DFT results

bare Ru(0001) versus methylated amorphous SiO2 (a model of SiOCH), with 2.8 Si-CH3 and 1.4 OH per nm², initial uptake of dicarbonyl(cyclopentadienyl)cobalt after the inhibitor bis(dimethylamino)dimethylsilane (100 Pa; a full layer wherever it stays), precursor at 10 Pa by transition-state theory on rev-vdW-DF2//r2SCAN+rVV10 (no better than guessing on published processes) (remark: this method missed its lab check on sticking probabilities; first steps on ideal surfaces, not a film's selectivity; one patch of a glass that a learned potential made; the slab may have a lower form; this approach missed its lab check on selectivity; uptake on Ru(0001) is rough) -> log10 of the uptake rate on Ru(0001) over that on SiOCH (150 °C) 15.1, log10 of the uptake rate on Ru(0001) over that on SiOCH (250 °C) 12.2, log10 of the uptake rate on Ru(0001) over that on SiOCH (350 °C) 10.2
MoOF* → MoF* + O* on Mo(110) precovered with 7.1 N/nm², 1.12 nm² cell by rev-vdW-DF2 (remark: this method missed its lab check on clean surfaces' barriers; the barrier may be too high, as the path starts above the reactants' lowest state; the saddle has no imaginary mode on a rigid slab) -> energy of the transition state less that on the clean surface, both relative to the gas 0.18 eV
4H-SiC (P63mc), Mg on Si's site, 4H polytype, charge -2, C3v symmetry, local vibrational mode: the 2nd highest of 4, mostly of atoms other than the defect's Mg, 2-fold degenerate, in a phonon gap by PBEsol at r2SCAN's lattice (remark: its lab check passed, but had no case like this) -> harmonic wavenumber 692 cm-1
the gas-phase dissociative ionization e⁻ + C3F3 → CFCCF⁺ + F + 2 e⁻, parent molecule: trifluoropropargyl radical by CCSD(T)//ωB97X-D3(BJ) (remark: not checked against measurements) -> thermochemical threshold energy at 0 K 13.63 eV
CH3O adsorbate on Mo5Si3(110), Si-terminated by r2SCAN+rVV10//rev-vdW-DF2 (remark: the same calculation in rev-vdW-DF2 missed its lab check) -> formation energy (against CH4(g), H2O(g) and H2(g)) -0.05 eV
Si0.5Ge0.5(100)-(2×1), with one H on each dimer atom, etch step (*Si)2(*SiH)Ge(OH) + H2O(g) → (*Si)2Ge(OH)2 + *SiH2 (H2O breaking the Ge-Si dimer bond), at the Ge that starts bonded to O at 1.81, Si at 2.40, Si at 2.42 and Si at 2.46 Å, whose 2.46 Å bond breaks, 1.22 nm² cell by r2SCAN+rVV10 (remark: one random arrangement of the alloy) -> change in the cell's outward dipole (at the transition state, from the surface before the step) 0.30 e Å, Hirshfeld charge of the reacting Ge atom (at the transition state) 0.26 e, Hirshfeld charge of the reacting Si atom (at the transition state) -0.03 e, Hirshfeld charge of the reacting O atom (at the transition state) -0.18 e, Hirshfeld charge of the reacting H atom (at the transition state) 0.10 e, change in the cell's outward dipole (with the products adsorbed, from the surface before the step) 0.09 e Å
β-Si3N4, Si-site Sn, net spin 0 μB at charge 0 and 1 μB at charge -1 by HISS (remark: one charge is never the lowest (negative U); this method missed its lab check) -> transition level above valence band (0/-1) 5.93 eV, transition level below conduction band (0/-1) 0.69 eV
dissociative (e,2e) reaction of gas-phase ClO2F leading to neutral ClOF and the O⁺ ion by ωB97M-V//ωB97X-D3(BJ) (remark: not checked against measurements) -> thermochemical threshold energy at 0 K 16.81 eV
PtAl (P213), free-standing 0.24 nm thick (100) film, 2 atomic layers, both faces Al/Pt-terminated and cut 0.92 Å above the next Al/Pt layer, 300 K, current along the less conductive in-plane <100> axis by PBEsol on rescaled r2SCAN geometries (remark: not checked against measurements) -> ballistic conductance per width 4.13 G₀/nm, ballistic conductance per cross-sectional area 1.31 ×10¹⁵ S/m², ratio to the bulk's ballistic conductance per area 6.29, ratio to the bulk's conductivity (at the same constant relaxation time) 12.1
metathesis reaction NbCl5 + AlH3 → NbHCl4 + AlH2Cl in the gas phase by PBE0-D3(BJ)//ωB97X-D3(BJ) (remark: not checked against measurements) -> reaction enthalpy at 298 K -60.0 kJ/mol
an O vacancy in a stack of orthorhombic Hf0.5Zr0.5O2 between TiN(111) electrodes with 5.6 more O per nm², 1.3 Å from the electrode's outer plane at interface 2, at a site bonded to 3 Ti + 1 Zr, 6.3×10¹³ per cm² by r²SCAN (remark: one site in one model; not checked against measurements) -> formation energy at the electrode's Fermi level (against O2 molecules) 5.76 eV, scavenging energy to move this site's O into the electrode (negative if favourable) (between the electrode's inner atoms) 6.90 eV, scavenging energy to move this site's O into the electrode (negative if favourable) (in a vacancy of N that the electrode already has) 0.83 eV, energy to move this site's O to the nearer interface (negative if favourable) 1.94 eV
H-covered Ru(0001) (1 ML, fcc sites), (dimethylamino)trimethylsilane adsorbed, 1.01 nm² cell by transition-state theory on optB88-vdW//r2SCAN+rVV10 (remark: not checked against measurements; another reaction may be faster) -> Arrhenius activation energy of molecular desorption (250 °C) 0.68 eV, log10 of the rate constant of molecular desorption in s⁻¹ (150 °C) 8.8, log10 of the rate constant of molecular desorption in s⁻¹ (250 °C) 10.4, log10 of the rate constant of molecular desorption in s⁻¹ (350 °C) 11.4, log10 of the rate constant of molecular desorption in s⁻¹ (450 °C) 12.1
the gas-phase reaction Zr(OMe)3(OtBu) → Zr(OH)(OMe)3 + Me2C=CH2 by ωB97M(2)//PBE0-D3(BJ) (remark: not checked against measurements) -> activation enthalpy at 298 K (one step) 254.4 kJ/mol
the reaction Sc(CH3CH(CH2)CH3)Cl2* → Sc(CH3C(CH2)CH3)Cl2* + H* on Al/Sc-terminated Al3Sc(111) by r2SCAN+rVV10//rev-vdW-DF2 (remark: this method puts whole depositions too far uphill) -> reaction energy (each species adsorbed separately) -0.13 eV
SiCl3N(CH3)2* → N(CH3)2* + SiCl3* on Si-terminated tetragonal WSi2(112) by harmonic transition-state theory on optB88-vdW//rev-vdW-DF2 (remark: the same calculation in rev-vdW-DF2 missed its lab check on barriers; only an estimate, as no saddle converged) -> log10 of the forward rate constant in s⁻¹ (200 °C) 0.2, log10 of the forward rate constant in s⁻¹ (300 °C) 2.5, log10 of the forward rate constant in s⁻¹ (400 °C) 4.1, log10 of the backward rate constant in s⁻¹ (300 °C, per site at unit coverages) -7.8, log10 of the reaction probability per collision from the gas (300 °C) -7.4
substoichiometric polar Pca2_1 HfO2 with uncompensated oxygen vacancies occupying 1.56% of the O sublattice, clamped to the polar phase's (001) plane at -2% biaxial strain, in its own lowest orientation, Hf32O63 cell by r2SCAN+rVV10 -> volume per cation site 33.04 Å³, mean in-plane stress (positive if tensile) -0.2 GPa
thermal ALD cycle Ni(CH2CHCH2)2 → purge → AlI3 → purge → H2 → purge for NiAl on the Al/Ni-terminated (110) surface of NiAl, doses: 10 Pa for 2 s then 100 Pa for 10 s then 100 Pa for 10 s, with 5 s purges by a mean-field microkinetic model on rev-vdW-DF2 (worse than guessing on published processes) (remark: this model missed its lab check; growth from the precursor alone may be false; the model has no sink for the precursor's carbon, so any that stays limits growth; no sign that the precursor is stable; rests on which adsorbates are assumed to crowd each other; the precursor may go on decomposing, so the real window may end far lower; the film may be impure) -> highest temperature of the ALD window (scanned from 50 to 400 °C) 400 °C
CsCl-type RuSi(110) slab with one Sb-for-Si substitution 4.2 Å below its Ru/Si-terminated surface by rev-vdW-DF2 -> height of Sb above the clean surface's top atoms -4.17 Å, displacement of Sb from the lattice site 0.04 Å, distance from Sb to the nearest Ru 2.58 Å, distance from Sb to the nearest Si 2.99 Å, Bader charge of Sb 0.69 e, largest displacement of a host atom 0.14 Å
the aqueous cleavage of the Si-O bond of Si(CH3)3-OSi(OH)3 (a cluster model of a silylated oxide or low-k film) by HCl, 3 further explicit waters, etchant at 1 mol/L, its parts already together, direct path with no adduct by B3LYP-D4/C-PCM (remark: this method missed its lab check) -> Gibbs energy rise at 25 °C (between the two points that set ωB97M-V's barrier) 100.8 kJ/mol
cubic CaF2 (Fm-3m), F-site O complexed with H at an interstitial site, in its lowest form at each charge by HSE06 (remark: the supercell may bias an open shell's anisotropy; not checked against measurements) -> slope of the formation energy with tensile biaxial strain in the (001) plane (charge +1, Fermi level at the valence band top, minimum over orientations) -93 meV/%, slope of the formation energy with tensile biaxial strain in the (001) plane (charge +1, Fermi level at the valence band top, maximum over orientations) -16 meV/%, slope of the formation energy with tensile strain under uniaxial stress along [110] (charge +1, Fermi level at the valence band top, minimum over orientations) -55 meV/%, slope of the formation energy with tensile strain under uniaxial stress along [110] (charge +1, Fermi level at the valence band top, maximum over orientations) 18 meV/%
amorphous In-Ga-Zn oxide (In:Ga:Zn = 2:1:1), O atom (bonded to 2 Ga and 2 Zn; 3.32 Å from the defect) at interstitial H (charge -1; as H on metal; nearest metals Ga at 1.7 Å, Ga at 1.7 Å, Ga at 2.8 Å, Ga at 3.1 Å and Zn at 3.3 Å) by LAK on r2SCAN geometries (remark: such values missed their lab check; a learned potential made the glass; usually not the lowest form at this charge) -> quadrupole coupling C_Q of ¹⁷O -3.06 MHz
Si dangling bond (backed by three O) with added Cl near the interface of nitrided SiO2 on Si(001), 5.9 Å into the amorphous SiO2 from interface 1 by HISS (remark: one site in one model; the site was built around H, so may be tight; a lower structure may be missing; not checked against measurements) -> binding energy (positive if bound) relative to a free Cl atom (charge 0 before and after) 3.76 eV, binding energy (positive if bound) relative to a free Cl atom (Fermi level at the VBM of Si) 3.37 eV, binding energy (positive if bound) relative to a free Cl atom (Fermi level at mid-gap of Si) 3.76 eV, binding energy (positive if bound) relative to a free Cl atom (Fermi level at the CBM of Si) 3.76 eV
a-HfO2 functionalized with OH at 6.7 groups/nm², Cl atom (bonded to Mo; accepting an H bond from O) of intact adsorbed MoOCl4, coverage 0.84 per nm² by PBEsol ΔSCF on r2SCAN+rVV10 geometries (remark: not checked against measurements; one small patch, and a learned potential made the glass; at best metastable, as a reacted form is lower; a bond of the surface opens) -> core-level Cl 2p3/2 binding-energy shift (relative to Cl bonded to Mo in gaseous MoOCl4) -3.11 eV
lanthanum and phosphorus co-doped tetragonal-phase Hf0.5Zr0.5O2 (P42/nmc), at 6.25% and 6.25% of cation sites, respectively, stress-free, one quasi-random Hf14Zr14La2P2O64 cell by r2SCAN+rVV10 (remark: this method missed its lab check; the tetragonal cell is distorted, and is tetragonal only on average; the cell is held, and may deform if free) -> mean static permittivity (at fixed strain) 45.1, lowest principal static permittivity (at fixed strain) 24.4, middle principal static permittivity (at fixed strain) 47.6, highest principal static permittivity (at fixed strain) 63.2
low-density amorphous InGaZnO4 (5.53 g/cm³), In atom (bonded to 5 O; 3.54 Å from the defect) at an O vacancy holding one H (charge -1; as H on metal; the missing O was bonded to 1 In and 2 Ga; nearest metals Ga at 1.6 Å, In at 2.1 Å, Ga at 2.5 Å, Zn at 3.4 Å and In at 3.5 Å) by r²SCAN (remark: not checked against measurements; a learned potential made the glass; metals trap two of the electrons, and in HSE06 such forms are almost never as stable as charge +1; includes a lasting rearrangement of the glass; without the cell's charged background, about 0.2 eV higher per unit of positive charge; with the core hole its sign may differ) -> initial-state In 1s binding-energy shift (relative to its element's mean in the defect-free film) -0.36 eV, initial-state In 1s binding-energy shift (relative to the same atom without the defect) -0.07 eV
gas-phase dissociation MnCp → Mn + Cp by r2SCAN-D4//ωB97X-D3(BJ) (remark: not checked against measurements) -> bond dissociation energy at 0 K 2.87 eV
H_i defect in amorphous In-Ga-Zn oxide, cation ratio In:Ga:Zn = 1:3:2, charge -1, with H bonded to Ga at 1.55 Å, and 2.33 Å from the nearest O by r²SCAN (remark: a learned potential made the glass; this method's wavenumbers just missed their lab check) -> highest harmonic wavenumber of H 1942 cm-1, Bader charge of H -0.37 e
gaseous PtBr2(CO), name: dibromo(carbonyl)platinum by ωB97X-D3(BJ) -> Pt-Br distance (center to ligand) 2.378 Å, Pt-C distance 1.788 Å, Br-Pt-Br angle 166 degrees, Br-Pt-C angle 97 degrees
reaction Rh(MeCp)* + O* → Rh* + cyclo[C(CH3)(O)CHCHCHCH]* on Rh(111) by optB88-vdW//rev-vdW-DF2 (remark: this method puts whole depositions too far uphill) -> reaction energy (each species adsorbed separately) 1.16 eV
OsAl (Pm-3m), 0.2 at.% excess Os by r2SCAN + transition-state theory with r2SCAN vibrations (remark: this method missed its lab check on diffusion in compounds; a lower path may exist; uses lower magnetic states in which it wasn't relaxed) -> Arrhenius activation energy at 300 °C of the net-transport (not tracer) diffusivity of Al 4.12 eV, log10 of the net-transport (not tracer) diffusivity of Al in cm²/s at 100 °C -62.0, log10 of the net-transport (not tracer) diffusivity of Al in cm²/s at 300 °C -42.6, log10 of the net-transport (not tracer) diffusivity of Al in cm²/s at 400 °C -37.2, prefactor of the net-transport (not tracer) diffusivity of Al 4e-07 cm²/s, activation volume of the net-transport (not tracer) diffusivity of Al 0.71 atomic volumes
Al2O3/Al0.25Ga0.75N(0001) interface, Al atom (bonded to 3 N at 1.81 to 1.82 Å; 2.4 Å from the defect's centre; 5.9 Å into the Al0.25Ga0.75N from the interface at the Ga face (0001) of Al0.25Ga0.75N) at an N vacancy (charge +3; 6.1 Å into the Al0.25Ga0.75N from the interface at the N face (000-1) of Al0.25Ga0.75N) in a stack by HSE06 ΔSCF (remark: atoms' shifts narrowly missed their lab check; one small model of the interface; the glass has partly ordered; the frozen core made Al's shifts 12% off in test molecules) -> core-level Al 2p binding-energy shift (relative to the mean line inside the Al0.25Ga0.75N without the defect) 1.90 eV
amorphous oxide with a metal composition of In:Ga:Zn = 2:1:3, Zn atom (bonded to 6 O; 2.50 Å from the defect) at interstitial H (charge -1; as a hydroxyl; nearest metals Zn at 2.5 Å, Zn at 2.5 Å, Zn at 2.6 Å, In at 2.7 Å and In at 2.7 Å) by r²SCAN (remark: such values missed their lab check; a learned potential made the glass; metals trap two of the electrons, and in HSE06 such forms are almost never as stable as charge +1; includes a lasting rearrangement of the glass) -> quadrupole coupling C_Q of ⁶⁷Zn -11.1 MHz, field-gradient asymmetry η 0.41